DFT results

r²SCAN run on hexagonal KSrCO3F in P-6m2, #187, -2% biaxial strain parallel to (0001) finished: perpendicular strain ε_⊥ along the (0001) normal = 0.721 %